| crystal | space group | case | method | remark | A_iso(¹³⁹La) [MHz] | anisotropic ¹³⁹La hyperfine coupling constant b (A∥ = a + 2b) [MHz] |
|---|---|---|---|---|---|---|
| hexagonal La2O3 | P-3m1 | Mn substitutional on La, charge +2, spin 1, about C3v symmetry, nucleus: La with 7 O at 2.32 to 2.85 Å, 3.43 Å from the atom with the most spin, mean of 3 alike | r2SCAN on HSE06 geometries | hardly checked against measurements for such a metal; the isotropic part lacks core polarization | 20.9 | 2.65 |
| HfZrO4 | Pc | F on O's site next to La on Hf's site, polar orthorhombic phase, Hf and Zr in alternate (001) planes, charge +1, spin 1/2, on the O site with 1 Hf and 2 Zr at a mean 2.11 Å, about C1 symmetry, nucleus: La with 7 O at 2.29 to 2.98 Å and 1 F at 2.45 Å, part of the defect, 2.32 Å from the atom with the most spin | HSE06 | a lower, rearranged state exists; the isotropic part lacks core polarization | 111 | 47.8 |
| alpha-Al2O3 | R-3c | F substitutional on O complexed with a La substitutional on Al, charge 0, spin 1/2, about C1 symmetry, nucleus: La with 9 O at 2.15 to 3.05 Å and 1 F at 2.22 Å, part of the defect, 3.09 Å from the atom with the most spin | r2SCAN on HSE06 geometries | this charge is never the stable one; the isotropic part lacks core polarization | 395 | 36.3 |
| HfO2 | Pca21 | La on Hf's site next to interstitial H, charge -1, spin 1/2, about C1 symmetry, nucleus: La with 8 O at 2.26 to 3.02 Å and 1 H at 2.34 Å, part of the defect, 2.34 Å from the atom with the most spin | r2SCAN on HSE06 geometries | this charge is never the stable one; the electron may be partly the host's own; the isotropic part lacks core polarization | -6.17 | 4.49 |
| HfSiO4 | I41/amd | La on Hf's site next to Y on Hf's site, charge 0, spin 1, about C1 symmetry, nucleus: La with 8 O at 2.29 to 2.48 Å, part of the defect, 4.84 Å from the atom with the most spin | PBEsol on HSE06 geometries | the defect's images may have set the spin's place; the isotropic part lacks core polarization | 5.59 | 19.1 |
| zircon (O4SiZr) | - | La substitutional on Zr complexed with a La substitutional on Zr, charge +2, spin 2, about C2 symmetry, nucleus: La with 8 O at 2.30 to 2.73 Å, part of the defect, 4.85 Å from the atom with the most spin, mean of 2 alike | HSE06 | the defect's images may have set the spin's place; the isotropic part lacks core polarization | 3.22 | -2.63 |